Formula	Space group	Case	Theory	Remark	Result
tetragonal Ni₆SiS₂	I4mm	Ga at the Si position (GaSi), site fraction 1/4	SCAN+rVV10	doubtful: it includes the strain energy of another functional's geometry	substitution energy 0.52 eV
monoclinic BaCF	C2/m	(010)-oriented surface, 10.8 Å thick film	DFT-r2SCAN	doubtful: the cell isn't fully relaxed	calculated lowest direct bandgap 3.285 eV